First-principles data

TbNaO2 (I41/amd), -1% (001) biaxial strain by PBEsol+U → magnetic moment per atom 1.5 μB per atom
NbTi3C2N2 (Pmm2) by rVV10 → magnetic moment per atom 0.1 μB per atom
Au2Ni4MnMgN2 (I4/mmm), -3% (100) biaxial strain by r2SCAN+rVV10 (remark: not the ground state) → magnetic moment per atom 0.4 μB per atom
PtCoRuW (Pmmm) by DFT (LDA) → magnetic moment per atom 0.0 μB per atom
Fe2Ni3Pt (P4/mmm) by PBEsol+SOC → magnetic moment per atom 1.2 μB per atom
MnMg2I6 (C2/m) by DSH → magnetic moment per atom 0.6 μB per atom
W3VSe7Te (P3m1) by HSE06+D3(BJ) → magnetic moment per atom 0.1 μB per atom
Sr2CoI6 (C2/m) by hybrid DFT (HSE06) → magnetic moment per atom 0.3 μB per atom
CuZnHgBO4 (I-4) by hybrid DFT (HSE06) → magnetic moment per atom 0.0 μB per atom
CoCd2MgO4 (R3m) by DFT-PBEsol (remark: not the ground state) → magnetic moment per atom 0.4 μB per atom
CuC4N2H4Cl2 (C2/m), at 3 GPa by PBEsol+SOC → magnetic moment per atom 0.1 μB per atom
AuAgCo2Ca2Ge4 (C222) by hybrid DFT (HSE06) (remark: not the ground state) → magnetic moment per atom 0.4 μB per atom
Fe2Co3Ge (P-3m1) by PBEsol+SOC → magnetic moment per atom 1.7 μB per atom
FeK2GeTe4 (I-42m) by PBEsol+SOC → magnetic moment per atom 0.5 μB per atom
VS (Cm), constrained to the NbS lattice by hybrid DFT (HSE06) → magnetic moment per atom 1.0 μB per atom
Ni (Pm-3n) by WC → magnetic moment per atom 0.6 μB per atom [experimental value: Ni (fcc, Fm-3m): saturation moment per atom = 0.62 μB]
OsHBr6 (C2/m), pressure: 8 GPa by r2SCAN+SOC → magnetic moment per atom 0.0 μB per atom
A15 Fe by optB88-vdW → magnetic moment per atom 2.2 μB per atom [experimental value: Fe (bcc, Im-3m): saturation moment per atom = 2.2 μB]
CsRb3Fe2O4 (Amm2) by DFT-PBEsol → magnetic moment per atom 0.8 μB per atom
InZnAgMn (P4mm), [110] axis strained by -2.25%, remaining dimensions unchanged by hybrid DFT (HSE06) (remark: doubtful: it relaxed to a cell whose proportions differ from the given one's by over 8%) → magnetic moment per atom 1.0 μB per atom
Mn2SrAs2 (P-3m1), constrained to the SrMn2P2 lattice by HISS (remark: doubtful: it relaxed to a cell whose proportions differ from the given one's by over 8%) → magnetic moment per atom 2.0 μB per atom
Ni4CaO8 (R-3m), +1% (0001) biaxial strain by optB86b-vdW+U → magnetic moment per atom 0.2 μB per atom
FeMnCo2 (P4/mmm) by r2SCAN+rVV10 → magnetic moment per atom 2.3 μB per atom
Ni6AlSi (P4/mmm) by DFT (LDA) → magnetic moment per atom 0.0 μB per atom